At the HSE06 hybrid DFT level, Sc2CoIn8 in P4/mmm shows a V/N of 22 Å^3/atom.